* ordered HfAs0.5P0.5 [R3m, no. 160]: DFT (r2SCAN) average volume per atom 19 Å^3/atom
* AgIn3As2Te2 [P-4m2]: r2SCAN+rVV10 DOS at the Fermi level 0.002 per eV per atom
* Nb4RuIr3 [Pmmm, no. 47]: DFT (r2SCAN) N_4d(EF) of Nb in states/(eV·Nb atom) 0.95, N_4d(EF) of Ru in states/(eV·Ru atom) 0.72, N_5d(EF) of Ir in states/(eV·Ir atom) 0.45
* C10H8O6Zn [C2/c, no. 15]: r2SCAN+rVV10 mean atoms-in-molecules (AIM) charge on Zn 1.43 e, mean atoms-in-molecules (AIM) charge on H 0.07 e, mean atoms-in-molecules (AIM) charge on C 0.54 e, mean atoms-in-molecules (AIM) charge on O -1.22 e